Computed values

Compound & Space group & System & Method & Remark & ⁸⁹Y hyperfine A-tensor eigenvalue of smallest magnitude [MHz] & ⁸⁹Y HFC principal value (middle in magnitude) [MHz] & ⁸⁹Y principal hyperfine coupling constant (largest in magnitude) [MHz] \\
\hline
cubic Y2O3 & Ia-3 & F on O's site next to interstitial H, charge -1, spin 1/2, about C1 symmetry, nucleus: Y with 5 O at 2.20 to 2.34 Å and 1 F at 2.35 Å, with the most spin & HSE06 & hardly checked against measurements for such a metal; the orbital term is left out, and may be large; the isotropic part lacks core polarization & -51.0 & -51.3 & -59.1 \\